DFT results

Crystal  Symmetry  Case  Functional  Remark  Result
AsBiGa2  P-4m2  under biaxial strain of -1.5% in the (110) plane  PBE  -  lattice parameter along the a axis 4.301 Å; cell parameter along the c axis 6.049 Å; calculated density 6.285 g/cm3; mean NN distance 2.589 Å; min. Bi–1NN distance 2.717 Å; longest Bi–X distance (X = first-shell neighbor) 2.717 Å
Se4SnTi  P2/m  -  rev-vdW-DF2  doubtful  lattice parameter along the a axis 5.946 Å
BNiV2  I-4  -  PBE  -  lattice parameter along the a axis 8.812 Å; cell parameter along the c axis 4.407 Å
ordered Hf0.25Zr0.75C  Pm-3m  -  PBEsol  -  lattice parameter along the a axis 4.653 Å; calculated density 8.243 g/cm3; mean NN distance 2.327 Å; min. C–1NN distance 2.327 Å; longest C–X distance (X = first-shell neighbor) 2.327 Å
Ge2CO6  C2  -1.6% biaxial strain in the (001) plane  PBEsol  -  lattice parameter along the a axis 7.567 Å; unit-cell edge length b 4.861 Å; cell parameter along the c axis 5.347 Å; calculated density 4.277 g/cm3; mean NN distance 1.547 Å; min. C–1NN distance 1.393 Å
Mo3ReS8  Imm2  external pressure of 3 GPa  PBE+D3(BJ)  -  lattice parameter along the a axis 3.106 Å; unit-cell edge length b 23.39 Å; cell parameter along the c axis 5.397 Å; calculated density 6.187 g/cm3; mean NN distance 2.384 Å; min. Re–1NN distance 2.367 Å
ordered Sc0.5Al1.5BN3  P3m1  external pressure of 16 GPa  PBE  -  lattice parameter along the a axis 2.939 Å; cell parameter along the c axis 14.57 Å; calculated density 3.527 g/cm3; mean NN distance 1.717 Å; min. Al–1NN distance 1.815 Å; longest Al–X distance (X = first-shell neighbor) 1.872 Å
Mn3Sc2Si  P6_3/mmc  -  PBE  -  lattice parameter along the a axis 4.918 Å; cell parameter along the c axis 8.092 Å
VTaO4  P-4m2  at 4.5 GPa  PBEsol  -  lattice parameter along the a axis 3.412 Å; cell parameter along the c axis 4.948 Å; calculated density 8.530 g/cm3; mean NN distance 1.985 Å; average V-site bond length (4 nearest neighbors) 1.997 Å
Ru4Cu3Al3  C2/m  -1.5% biaxial strain in the (001) plane  r²SCAN  -  lattice parameter along the a axis 14.69 Å; unit-cell edge length b 2.929 Å; cell parameter along the c axis 6.101 Å; calculated density 8.753 g/cm3; mean NN distance 2.504 Å; min. Al–1NN distance 2.511 Å
InBP2  R3m  +1.2% biaxial strain in the (0001) plane  PBEsol  -  lattice parameter along the a axis 3.672 Å; cell parameter along the c axis 18.69 Å; calculated density 4.280 g/cm3; mean NN distance 2.125 Å; min. P–1NN distance 1.933 Å; longest P–X distance (X = first-shell neighbor) 2.200 Å
CaO6PbSn2  P4/mmm  -  PBEsol  -  lattice parameter along the a axis 4.046 Å; cell parameter along the c axis 8.095 Å; calculated density 7.276 g/cm3; mean NN distance 2.183 Å; min. Ca–1NN distance 2.811 Å; longest Ca–X distance (X = first-shell neighbor) 2.861 Å